compound  case  functional  remark  NQCC C_Q for ¹⁷O [MHz]  quadrupolar asymmetry parameter ηQ
melt-quenched amorphous InGaZnO₄ (quench rate 3 K/ps)  O atom (bonded to 3 In; 2.77 Å from the defect) at an O vacancy holding one H (charge -1; as H on metal; the missing O was bonded to 2 In and 1 Ga; nearest metals Ga at 1.7 Å, In at 1.8 Å, In at 2.2 Å, Ga at 3.3 Å and Zn at 3.5 Å)  r2SCAN  such values missed their lab check; a learned potential made the glass; it may ionize in a larger cell; metals trap two of the electrons, and in HSE06 such forms are almost never as stable as charge +1  4.57  0.50